Calculated properties

Task: estimate the r²SCAN+rVV10 on r²SCAN geometries result for the recoil ejection of TiH from the surface of initially bare TiN(100), then modified (added H: 5.6 per nm²) (kick along the outward normal to the group TiH as a whole, which has 4 Ti-N and 1 Ti-H bonds to the surface and whose Ti lies 2.19 Å below the highest atom, 0.71 nm² cell at 0 K) (remark: not checked against measurements).
Answer: frozen-atom removal energy (to take neutral TiH far away with every atom frozen) 8.13 eV

Task: estimate the r²SCAN+rVV10 on r²SCAN geometries result for the recoil ejection of F from the surface of Si(110), with one H on each top Si atom, then modified (added HF: 1.6 per nm²) (kick along the outward normal to the F atom, which has 1 F-Si bond to the surface and is outermost, 1.25 nm² cell at 0 K) (remark: the same calculation in r2SCAN missed its lab check on differences between elements' cohesive energies).
Answer: frozen-atom removal energy (to take neutral F far away with every atom frozen) 6.60 eV

Q: What does PBEsol on r²SCAN geometries give for the recoil ejection of H from the surface of initially bare Cu(111), then modified (added H: 1.5 per nm²) (kick along the outward normal to the H atom, which has 3 H-Cu bonds to the surface and is outermost, 0.66 nm² cell at 0 K) (remark: the same calculation in r2SCAN missed its lab check on differences between elements' cohesive energies)?
A: The frozen-atom removal energy (to take neutral H far away with every atom frozen) is 2.72 eV.

Q: What does HSE06 on r²SCAN geometries give for the recoil ejection of O from the surface of a-HfO2 with 6.7 OH nm⁻² (O knocked outward at 0° to the surface normal, starting 3.17 Å below the highest atom, 3 O-Hf bonds to the substrate, 1.19 nm² supercell at 0 K) (remark: not checked against measurements; a learned potential made the glass)?
A: The frozen-atom removal energy (to take neutral O far away with every atom frozen) is 9.46 eV.